{"compound": "Ni5Ge", "space_group": "Cmmm, orthorhombic", "method": "r2SCAN", "formation energy [eV/atom]": -0.13}
{"compound": "W2TiSi6", "space_group": "I4/mmm, tetragonal", "method": "r2SCAN", "formation energy [eV/atom]": -0.34}
{"compound": "TlY2LiO", "space_group": "P4/mmm, tetragonal", "method": "r2SCAN", "formation energy [eV/atom]": -1.56}
{"compound": "SnLuSbO6", "space_group": "P312, trigonal", "method": "HSE06", "formation energy [eV/atom]": -2.16}
{"compound": "FeSr2O3", "space_group": "Immm, orthorhombic", "method": "r2SCAN", "formation energy [eV/atom]": -2.50}
{"compound": "TiPtO3", "space_group": "P-1, triclinic", "method": "r²SCAN+U", "formation energy [eV/atom]": -2.00}
{"compound": "Bi3CuZr5", "space_group": "P6_3/mcm, hexagonal", "method": "r2SCAN", "formation energy [eV/atom]": -0.48}
{"compound": "CrPb3O6", "space_group": "Cmc2_1, orthorhombic", "method": "PBEsol", "formation energy [eV/atom]": -1.48}
{"compound": "La3CuGeSe7", "space_group": "P63", "method": "r²SCAN+rVV10", "formation energy [eV/atom]": -1.65}
{"compound": "RhSr2O3", "space_group": "Immm, orthorhombic", "method": "r2SCAN", "formation energy [eV/atom]": -2.29}
{"compound": "InAu2Mg7", "space_group": "I4/mmm, tetragonal", "method": "r²SCAN+rVV10", "formation energy [eV/atom]": -0.32}
{"compound": "LiMg3Hg", "space_group": "Cmcm", "method": "r2SCAN", "formation energy [eV/atom]": -0.21}